DFT results

DFT-r2SCAN run on Si3N4, nitrogen recoil atom, β-Si3N4, PKA on a threefold axis and bonded to 3 Si, 182-atom supercell, 0 K, recoil direction ~3° from [-1010], 50° from the direction to a bonded neighbor, impact parameter 1.3 Å with the Si atom 1.1 Å ahead, single trajectory, recoil energy 14.3 eV (remark: not checked against measurements) finished: energy stored in the relaxed damage = 6.24 eV